First-principles data

Compound, Space group, System, Theory, Result
Au4MnHf, C2/m, applied [010]–[100] shear of +4.5%, r²SCAN, lowest Γ-point phonon frequency excluding acoustic modes (imaginary reported as negative) 64.40 cm⁻¹
Ga2Au3, P-3m1, -, r²SCAN, lowest Γ-point phonon frequency excluding acoustic modes (imaginary reported as negative) 44.50 cm⁻¹
MoZrS4, Pm, -, HSE06+D3(BJ), DOS near E_F (about ±0.2 eV) 0.185 states/eV per atom; G_H 26.17 GPa; VRH Young's modulus 68.15 GPa; Poisson's ratio (Voigt–Reuss–Hill average) 0.302
PbMoO2, C2/m, -, LDA+SOC, net spin moment 0.00 μB/atom